Calculated properties

Si(111) capped by a monolayer of H, one on each topmost Si, etch step I(g) → I (on the site's own Ge), with the surface's Ge-I parted (the first reaction of I• near the Ge-Si back bond of (*Si)GeI3), 1.15 nm² surface cell by rev-vdW-DF2//r2SCAN+rVV10 (remark: not checked against measurements; without the halogen atom's spin-orbit coupling) → adsorption energy before reaction (negative if bound) -0.61 eV, reaction energy (from the separated reactants to the product) -0.63 eV
OH-terminated α-cristobalite SiO2(101), 4.9 single SiOH/nm², reaction O-SiMe2(NMe2)* + H → O-SiMe2(NMeCH2)* + H2 (hydrogen abstraction by a radical; following O-H* + SiMe2(NMe2)2 → O-SiMe2(NMe2)* + HNMe2; the grafted Si is bonded to one O of the surface), 1.63 nm² surface cell by HSE06-D3(BJ)//r2SCAN+rVV10 (remark: not checked against measurements) → adsorption energy before reaction (negative if bound) 0.04 eV, reaction energy (from the separated reactants to the separated products) -0.29 eV, reaction energy (from the separated reactants to the adsorbed products, before desorption) -0.34 eV, desorption energy of the gaseous product 0.05 eV